Calculated properties

Crystal  System  Theory  Remark  Indium-115 isotropic HFC constant [MHz]  Axial component of the ¹¹⁵In hyperfine tensor, (A∥ − a_iso)/2 [MHz]
bixbyite indium sesquioxide  nearest-neighbor N_O–Al_In pair, charge +2, spin 1/2, on the In site with 6 O at a mean 2.19 Å, about C1 symmetry, nucleus: In with 5 O at 2.16 to 2.19 Å and 1 N at 2.53 Å, 2.53 Å from the atom with the most spin  r2SCAN on HSE06 geometries  the isotropic part lacks core polarization  -98.6  -2.29